According to HSE, N on O's site next to Zr on Hf's site in monoclinic HfO2 in P21/c (charge +2, spin 1/2, on the O site with 3 Hf at a mean 2.08 Å, about C1 symmetry, nucleus: O with 1 Zr at 2.07 Å and 2 Hf at 2.08 to 2.15 Å, 2.62 Å from the atom with the most spin) has a ¹⁷O hyperfine coupling (A$_{xx}$ + A$_{yy}$ + A$_{zz}$)/3 of -5.05 MHz, an anisotropic part b of the ¹⁷O hyperfine interaction (A∥ = a$_{iso}$ + 2b) of -5.16 MHz, an eQV_zz/h at the ¹⁷O nucleus of 0.73 MHz, a η of 0.78, a net unpaired spin inside the atomic Voronoi polyhedron of 0.031 electrons and a l = 0 projected spin population in the atom's PAW sphere of 0.001 electrons. At the PBEsol on HSE06 geometries level, the Al-F pair (Al$_{Zr}$–F$_{O}$) in monoclinic zirconium dioxide (charge +1, spin 1/2, on the O site with 3 Zr at a mean 2.09 Å, about C1 symmetry, nucleus: O with 4 Zr at 2.15 to 2.32 Å, 2.55 Å from the atom with the most spin) (remark: a lower, rearranged state exists) shows a ¹⁷O hyperfine coupling (A$_{xx}$ + A$_{yy}$ + A$_{zz}$)/3 of -4.74 MHz, an anisotropic part b of the ¹⁷O hyperfine interaction (A∥ = a$_{iso}$ + 2b) of -4.86 MHz, an eQV_zz/h at the ¹⁷O nucleus of -0.89 MHz and a net unpaired spin inside the atomic Voronoi polyhedron of 0.029 electrons. At the r²SCAN on HSE06 geometries level, the C-F pair (C$_{Al}$–F$_{O}$) in alpha-aluminum oxide (charge +3, spin 1/2, about C1 symmetry, nucleus: O with 3 Al at 1.80 to 1.85 Å, 2.65 Å from the atom with the most spin) (remark: in a test radical the isotropic part was over 25% off the all-electron value) shows a ¹⁷O hyperfine coupling (A$_{xx}$ + A$_{yy}$ + A$_{zz}$)/3 of -9.21 MHz and an anisotropic part b of the ¹⁷O hyperfine interaction (A∥ = a$_{iso}$ + 2b) of -7.92 MHz. According to DD-PBE0 on HSE06 geometries, the Si-vacancy pair (Si$_{Hf}$–V$_{O}$) in HZO in #7 (polar orthorhombic phase, Hf and Zr in alternate (001) planes, charge +1, spin 1/2, on the O site with 2 Hf and 2 Zr at a mean 2.19 Å, about C1 symmetry, nucleus: O with 2 Zr at 2.05 to 2.10 Å and 1 Hf at 2.14 Å, 5.09 Å from the atom with the most spin) (remark: this charge is never the stable one) has a ¹⁷O hyperfine coupling (A$_{xx}$ + A$_{yy}$ + A$_{zz}$)/3 of -8.63 MHz, an anisotropic part b of the ¹⁷O hyperfine interaction (A∥ = a$_{iso}$ + 2b) of -2.02 MHz, an eQV_zz/h at the ¹⁷O nucleus of 1.75 MHz and a net unpaired spin inside the atomic Voronoi polyhedron of 0.013 electrons.